Calculated properties

formula	space group	case	theory	result
Pb2TiF8	C2/m, monoclinic	-	DSH	calculated band-gap energy 6.56 eV
MgPdNiIn	F-43m, cubic	-	HSE06	electronic density of states near the Fermi level (within about 0.2 eV) 0.360 states/eV per atom; mean magnitude of the group velocity on the Fermi surface 9.768 10⁵ m/s; Hill shear modulus 32.56 GPa; Young's modulus E in the Hill approximation 89.32 GPa; c11 128.9 GPa; c12 109.4 GPa
Sc4Au3	R-3m, rhombohedral	-	SevenNet-l3i5 (machine-learned potential)	heat of formation -0.69 eV per atom
NbWRu6Si4	I4/mmm	+1% uniaxial strain along [001], other dimensions held	HSE06	electronic density of states near the Fermi level (within about 0.4 eV) 0.350 states/eV per atom